At the r2SCAN+D4 level, rhombohedral HfScAsS₂ (space group R3̄m) shows a magnetic moment of 0.0 μB/atom. At the an optimally tuned hybrid (PBE-based, with a spin-orbit correction) level, rhombohedral Ga₂CuCa₃P₃S (space group R3m) shows a calculated Eg^dir − Eg (optimally tuned hybrid) of 0.48 eV. At the r²SCAN level, tetragonal NiCo₃Y₂Ge₄ (space group P4̄m2) shows a maximum magnetic moment on an individual atom of 1.39 μB, a μ0M of 0.00 T and a Fermi-level spin polarization magnitude of 0.00 %. According to r²SCAN, triclinic Ti₉O₂N₈ (space group P1̄) has a bulk modulus K of 250 GPa. At the r2SCAN+rVV10 level, orthorhombic ScSm₂Ba₃Li₃O₉ (space group Pnma) (remark: 4f levels left out) shows a calculated Eg of 3.2 eV. At the r2SCAN+rVV10 level, monoclinic Ag₃SbS₄ (space group C2) shows a volume per atom of 23 Å^3/atom. At the HSE06 level, Ga2Sn2S5 (space group Pna21) shows a calculated Eg of 2.3 eV. Experimentally, Ga2Sn2S5 (orthorhombic) has a band gap of 2.14 eV. According to r2SCAN+rVV10, Pr3RhTe4 (space group R3m) (remark: 4f moments left out) has a magnetic moment of 0.0 μB/atom. At the r²SCAN level, orthorhombic Ga₂Ni₃Si₄ (space group Immm) shows a magnetic moment of 0.0 μB/atom. At the r²SCAN level, hexagonal GaHg₂Ta₄C₂ (space group P6₃/mmc) shows a crystal density of 14.46 g/cm³, a signed distance to the hull of all other phases (positive above) of 84 meV/atom, a cohesive energy (E_coh) of 6.05 eV per atom and a D(EF) of 0.32 per eV per atom. At the r²SCAN level, monoclinic Hf₁₂SrS₈ (space group P2/m) shows a shear modulus G of 66 GPa and a Young's modulus of 164 GPa. At the r2SCAN+rVV10 level, tetragonal Ag₂Tb₅Sb(310) surface (space group I4/mcm) shows an E_vac − EF of 3.3 eV.